First-principles data

compound & system & theory & remark & result \\
\hline
In-Zn-O in the amorphous phase (In:Zn at. ratio 1:1) & Zn atom (bonded to 4 O; 3.94 Å from the defect) at an O vacancy (charge +2; the missing O was bonded to 1 In and 3 Zn; nearest metals In at 1.9 Å, Zn at 2.2 Å, Zn at 2.6 Å, Zn at 3.0 Å and Zn at 3.3 Å) & r²SCAN & not checked against measurements; a learned potential made the glass; includes a lasting rearrangement of the glass; without the cell's charged background, about 0.2 eV higher per unit of positive charge; with the core hole its sign may differ & initial-state Zn 1s binding-energy shift (relative to its element's mean in the defect-free film) 0.01 eV; initial-state Zn 1s binding-energy shift (relative to the same atom without the defect) 0.15 eV \\
InP (space group F-43m) doped with Sb to 1.2×10²¹ cm⁻³ (6.25% substitution of P) & regular array of uncharged dopant atoms, r2SCAN+rVV10-optimized cell of the undoped host, spin-orbit effects omitted & HSE06 on r2SCAN geometries & not checked against measurements & shift of the valence band edge on doping (aligned at the host's cores) 0.127 eV; spectral weight kept by the valence band edge 92 %; share of the valence band edge on Sb 14 %; shift of the conduction band edge on doping (aligned at the host's cores) 0.070 eV; spectral weight kept by the conduction band edge 94 %; share of the conduction band edge on Sb 1.9 % \\
rutile GeO$_2$ & H–Al complex ($\mathrm{H_{i}}$–$\mathrm{Al_{Ge}}$), charge 0, C1 symmetry, local vibrational mode: the highest of 4, mainly a stretch of O-H & r²SCAN & the neighbours' giving way would lower it by roughly 2% & anharmonic fundamental wavenumber (along this mode alone) 3157 cm-1; anharmonic first-overtone wavenumber 6054 cm-1; anharmonic fundamental wavenumber (with D in place of H) 2346 cm-1; anharmonic H/D wavenumber ratio 1.346; anharmonic change of the wavenumber (from the harmonic one) -6.9 % \\
clean GaP(001)-2×4 mixed-dimer model & reaction Si2H6(g) → SiH3* + SiH3* (dissociative adsorption; SiH3 goes to the Ga atom and SiH3 to the P atom) at the two atoms of one dimer (bare Ga and bare P), lateral cell size 2.36 nm² & transition-state theory on RPBE//r2SCAN+rVV10 & r2SCAN+rVV10 missed its lab check on barriers; the path's product lies well above the lowest & log10 of the rate of crossing the barrier in s⁻¹ (from the gas at 1 Torr, per free site, 400 °C) -6.8; log10 of the rate of crossing the barrier in s⁻¹ (from the gas at 1 Torr, per free site, 550 °C) -5.2; log10 of the rate of crossing the barrier in s⁻¹ (from the gas at 1 Torr, per free site, 700 °C) -4.0 \\